DFT results

* monoclinic C₁₅H₁₈Cl₂O (space group C2, No. 5): r²SCAN+rVV10 formation energy -0.14 eV/atom